Ti2FePtSb2 (I-42d), (110) surface, 8.5 Å film by PBEsol → specific surface energy 1.78 J m-2
orthorhombic silver tin telluride Ag₂SnTe₃(110) surface (No. 36), 20.2 Å thick film by HSE06 → specific surface energy 0.22 J m-2
rhombohedral magnesium nickel oxide MgNiO₃(0001) surface (No. 148), 9.0 Å thick film by PET-OMAD-S (machine-learned potential) → specific surface energy 0.79 J m-2
Zr2RuZn (P4/mmm), (110) surface, 9.2 Å film by HSE06 (remark: doubtful: it includes the strain energy of another functional's geometry) → specific surface energy 1.85 J m-2
Fe6CoPt2Ni (P4mm), (110) surface, 7.7 Å film by LDA (remark: doubtful: it includes the strain energy of another functional's geometry) → specific surface energy 2.97 J m-2
Pt3Si (C2/m), (110) surface, 9.1 Å film by PBEsol → specific surface energy 1.68 J m-2
monoclinic Mo-Pt-Pd compound Mo₂PtPd₆(001) surface (No. 12), 11.6 Å thick film by EAM (force field) → specific surface energy 1.81 J m-2
trigonal molybdenum vanadium carbide MoVC₂(10-10) surface (No. 164), 12.4 Å thick film by LDA → specific surface energy 2.39 J m-2
orthorhombic V-Ni-Ga compound V₄NiGa(100) surface (No. 65), 9.8 Å thick film by SevenNet-0 (machine-learned potential) → specific surface energy 2.26 J m-2
K2TlPO4 (Imm2), (100) surface, 5.7 Å film by HSE06 → specific surface energy 0.27 J m-2
Ta3W2Mo2 (P-1), (010) surface, 6.0 Å film by r2SCAN+SOC (remark: doubtful: it includes the strain energy of another functional's geometry) → specific surface energy 3.63 J m-2
trigonal barium lanthanum palladium antimonide BaLaPd₂Sb₂(11-20) surface (No. 164), 6.8 Å thick film by WC (remark: doubtful: it includes the strain energy of another functional's geometry) → specific surface energy 1.00 J m-2
BaCrO4 (Cmcm), (100) surface, 7.7 Å film by PBEsol → specific surface energy 0.21 J m-2
trigonal palladium gold antimonide PdAuSb₂(10-10) surface (No. 164), 14.7 Å thick film by LDA+SOC → specific surface energy 0.75 J m-2
TiNb4 (C2/m), (100) surface, 20.2 Å film by HSE06 (remark: doubtful: it includes the strain energy of another functional's geometry) → specific surface energy 2.54 J m-2
hexagonal Sr-Au-Ga compound SrAu₂Ga(10-10) surface (No. 194), 11.7 Å thick film by MS-PBEl (remark: doubtful: it includes the strain energy of another functional's geometry) → specific surface energy 1.01 J m-2
Tl2HgSnTe4 (I-42m), (100) surface, 4.2 Å film by mBEEF (remark: doubtful: it includes the strain energy of another functional's geometry) → specific surface energy 0.14 J m-2
tetragonal Mg-Pd-In compound Mg₃Pd₂In(110) surface (No. 123), 4.4 Å thick film by r2SCAN+SOC → specific surface energy 1.03 J m-2
trigonal Pb₂CdSTe₂(10-10) surface (No. 164), 11.3 Å thick film by MS1 (remark: doubtful: it includes the strain energy of another functional's geometry) → specific surface energy 0.31 J m-2
trigonal lanthanum iridium cobalt oxide LaIrCoO₆(11-20) surface (No. 149), 7.6 Å thick film by r2SCAN+rVV10 (remark: doubtful: it includes the strain energy of another functional's geometry) → specific surface energy 1.53 J m-2
Mg2Zn3Se2Te3 (R3m), (11-20) surface, 8.5 Å film by HISS+SOC (remark: doubtful: it includes the strain energy of another functional's geometry) → specific surface energy 0.32 J m-2
tetragonal Ti-Ru compound Ti₅Ru₃(110) surface (No. 123), 10.8 Å thick film by PET-MAD-S 1.6 (machine-learned potential) → specific surface energy 2.53 J m-2
RuCoCu2Al6 (P3m1), (11-20) surface, 8.2 Å film by WC (remark: doubtful: it includes the strain energy of another functional's geometry) → specific surface energy 1.82 J m-2
Ba4SbBiO (I4mm), (100) surface, 10.4 Å film by MACE-MPA-0 (machine-learned potential) → specific surface energy 0.41 J m-2
tetragonal magnesium cadmium zinc oxide Mg₂CdZnO₄(100) surface (No. 121), 11.8 Å thick film by vdW-DF2 (remark: doubtful: it includes the strain energy of another functional's geometry) → specific surface energy 2.26 J m-2
paramontroseite vanadium dioxide(100) surface, 4.6 Å thick film by r2SCAN → specific surface energy 0.59 J m-2
trigonal GaB₂P₂Sb(11-20) surface (No. 156), 5.4 Å thick film by r2SCAN → specific surface energy 0.94 J m-2
cubic La-Pt compound LaPt(110) surface (No. 225), 12.6 Å thick film by sX-LDA (remark: doubtful: it includes the strain energy of another functional's geometry) → specific surface energy 1.13 J m-2
pyrite-type platinum dioxide(111) surface, 8.5 Å thick film by rMS-RPBEl (remark: doubtful: it includes the strain energy of another functional's geometry) → specific surface energy 1.12 J m-2
CsClF2 (Pnnm), (010) surface, 7.6 Å film by r2SCAN+D3(BJ)-ATM → specific surface energy 0.14 J m-2
BaAg4Sb2 (P42/mnm), (100) surface, 4.2 Å film by vdW-DF3-opt2 (remark: doubtful: it includes the strain energy of another functional's geometry) → specific surface energy 0.77 J m-2
tetragonal Ta-Nb-Ru-Cu compound Ta₂NbRu₂Cu(110) surface (No. 99), 6.4 Å thick film by HSE12s (remark: doubtful: it includes the strain energy of another functional's geometry) → specific surface energy 2.35 J m-2